r2SCAN ΔSCF on HSE06 geometries predicts that a Si atom (bonded to 1 O at 1.66 Å and 3 Si at 2.29 to 2.61 Å; 1.4 Å from the defect's centre; 0.9 Å into the Si from the interface) at an O vacancy (charge 0; 0.4 Å into the Si from the interface) in a stack of SiO2/Si(001) (model 3) (remark: atoms' shifts narrowly missed their lab check; one small model of the interface; the frozen core made Si's shifts 12% too large in test molecules) has a Si 2p binding energy shift with respect to the average in the interior of defect-free silicon of 0.87 eV.